Calculated properties

Ge4Si11C in Pm, neutral Si vacancy (site 3 of 11), 32-atom cell by optB86b-vdW → DOS within ~0.4 eV of E_F 0.106 states/eV per atom
orthorhombic ScTeS in Cmcm, I incorporated on the Te sublattice (I_{Te}), 1/12 substitution by optB88-vdW → DOS within ~0.4 eV of E_F 0.335 states/eV per atom